Computed values

| Compound | Space group | System | Method | Result |
|---|---|---|---|---|
| BiZnTiLa<sub>2</sub>AsO<sub>2</sub> | I2<sub>1</sub>2<sub>1</sub>2<sub>1</sub>, No. 24 | - | r²SCAN | DOS near E<sub>F</sub> (about ±0.4 eV) 0.539 states/eV per atom; E<sub>mix</sub> (ref. La<sub>2</sub>TiZnAs<sub>2</sub>O<sub>2</sub> and La<sub>2</sub>TiZnBi<sub>2</sub>O<sub>2</sub>, both P-4m2) 18.44 meV/atom |
| Zn<sub>5</sub>MnHf<sub>6</sub> | Immm, No. 71 | neutral point defect Vac<sub>Hf</sub> (next to 6 Hf, 1 Mn and 7 Zn), 24-atom cell | HSE | DOS near E<sub>F</sub> (about ±0.4 eV) 0.466 states/eV per atom |